{"formula": "CpCo(CO)2 adsorbed on bare Pt(111)", "case": "not dissociated, surface concentration 0.94E14 cm-2", "xc": "rev-vdW-DF2", "shortest bond from adsorbate C to surface Pt [Å]": 1.99}